We ran an independent-particle absorption spectrum (r2SCAN, shifted to HSE06's gap) on Ga2Te3 (Cc) and found that its calculated height of the onset of absorption above the band gap is 0.41 eV, its birefringence at 589 nm is 0.463 and its refractive index at 589 nm is 3.93. We ran r2SCAN meta-GGA on LiMn3O6 (C2/c) and found that its density is 4.36 g/cm³, its energy above competing phases is 31 meV/atom and its cohesive energy is 4.92 eV/atom. When wurtzite LiI is calculated with r2SCAN+rVV10, the net magnetic moment is 0.00 μB per atom. We ran r2SCAN meta-GGA on Os$_2$Mo (C2/m, monoclinic) and found that its bulk modulus is 362 GPa. When MgSiAsP (Cc) (temperature: 300) is calculated with Boltzmann equation in r2SCAN, the mean lattice thermal conductivity at 300 K by the Boltzmann equation in r2SCAN is 18.64 W/(m K), the lattice thermal conductivity in its worst direction at 300 K by the Boltzmann equation in r2SCAN is 17.31 W/(m K), the ratio of the best direction's lattice thermal conductivity to the worst's at 300 K by the Boltzmann equation in r2SCAN is 1.21, the mean width of the phonons, as a share of their frequency, at 300 K by the Boltzmann equation in r2SCAN is 0.66 % and the share of the lattice thermal conductivity that is tunnelling between modes at 300 K by the Boltzmann equation in r2SCAN is 0.42 %. When Ir$_2$Mn(103) (I4/mmm, tetragonal) is calculated with r2SCAN+rVV10, the surface energy is 2.66 J/m². We ran r2SCAN+rVV10 on the (110) surface of ZrAu (Cmcm) and found that its surface energy is 1.81 J/m². When CaFe2O4 (Cmcm) is calculated with r2SCAN meta-GGA, the density is 4.82 g/cm³, the energy above competing phases is 32 meV/atom and the cohesive energy is 5.38 eV/atom. Experimentally, CaFe2O4 (Pnma) has a density of 4.68 g/cm³. When Ag$_3$PS$_4$ (Pmn2$_1$, orthorhombic) is calculated with DD-r2SCANH with spin-orbit coupling, the excess of the least direct gap over the band gap by DD-r2SCANH is 0.00 eV. We ran an optimally tuned hybrid with spin-orbit coupling on pyrochlore Ta$_2$Ca$_2$O$_7$ and found that its calculated band gap is 4.65 eV. When ZnBeSi$_2$As$_4$ (I$\bar{4}$, tetragonal) is calculated with r2SCAN meta-GGA, the density is 4.43 g/cm³, the energy above competing phases is 10 meV/atom and the cohesive energy is 3.54 eV/atom. When Ti$_2$NiO$_5$ (Cmcm, orthorhombic) is calculated with r2SCAN meta-GGA, the volume is 11.2 Å³ per atom. When SnBeTl$_2$Te$_4$(321) (I$\bar{4}$2m, tetragonal) is calculated with r2SCAN+rVV10, the surface energy is 0.38 J/m². When A15 IrNb$_3$ is calculated with r2SCAN meta-GGA, the resistivity at 300 K of a square wire 8 nm wide in r2SCAN is 43.1 μΩ cm. When Sn$_2$Cs$_2$O$_3$ (Pnma, orthorhombic) is calculated with strained cells' stresses (r2SCAN+rVV10), the longitudinal modulus, as AMSET was given it is 31 GPa. We ran r2SCAN meta-GGA on MgZrBi (P4/nmm) and found that its density is 7.50 g/cm³, its energy above competing phases is 230 meV/atom, its cohesive energy is 3.44 eV/atom and its states at Fermi level is 0.56 per eV per atom. When ordered In$_{0.5}$Al$_{0.5}$BO$_3$ (R$\bar{3}$, rhombohedral) is calculated with Boltzmann equation in r2SCAN, the share of the lattice thermal conductivity that is tunnelling between modes at 300 K by the Boltzmann equation in r2SCAN is 1.53 %, the ratio of the best direction's lattice thermal conductivity to the worst's at 300 K by the Boltzmann equation in r2SCAN is 1.19, the lattice thermal conductivity in r2SCAN at 300 K in the worst direction is 16.9 W/(m K), the mean width of the phonons, as a share of their frequency, at 300 K by the Boltzmann equation in r2SCAN is 0.80 % and the mean lattice thermal conductivity at 300 K by the Boltzmann equation in r2SCAN is 19.08 W/(m K). We ran r2SCAN meta-GGA on AuCo$_2$Y$_5$ (I4/mcm, tetragonal) and found that its share of sunlight that a flat surface absorbs is 42 %, its transmittance of daylight through a film 10 nm thick is 27 %, its plasmonic quality −ε1/ε2 at 633 nm is 0.15, its reflectance at 633 nm is 55 % and its redness a* less yellowness b* is 0.7. We ran HSE06 hybrid DFT on Ga$_2$Ca$_3$N$_4$ (C2/c, monoclinic) and found that its calculated least direct gap is 3.18 eV. We ran r2SCAN meta-GGA on CaAsP$_2$(010) (P$\bar{1}$, triclinic) and found that its ionization potential is 3.80 eV. We ran phonons at Γ and the response to a field (r2SCAN+rVV10) on Zn3Te2Se (Imm2) (temperature: 900, bands: hse06, carriers: holes, doping: 19) and found that its static permittivity, as AMSET was given it is 10.1 and its polar phonon's effective energy is 27 meV. We ran anisotropic Eliashberg theory in r2SCAN on Sc2Zn (I4/mmm) and found that its superconducting temperature by anisotropic Eliashberg theory in r2SCAN, with any correction for spin-orbit coupling is 0.9 K. When SnCoSi (F$\bar{4}$3m, cubic) is calculated with r2SCAN meta-GGA, the width of the hyperbolic range of photon energy is 0.00 eV, the chroma C* is 9, the lightness L* is 71.8, the redness a* is -7, the yellowness b* is -6 and the least plasma energy over polarisations is 5.82 eV. When Ga$_6$As (R$\bar{3}$m, rhombohedral) is calculated with r2SCAN meta-GGA, the formation energy is -0.03 eV per atom.